First-principles data

| formula | symmetry | functional | remark | result |
|---|---|---|---|---|
| AlCuTe2 | P4_2/m, No. 84 | r2SCAN | - | bulk modulus B 10 GPa |
| AlIn3Zn2O8 | R-3m, No. 166 | r2SCAN | doubtful | hole effective mass (harmonic mean over directions) 1.441 mₑ |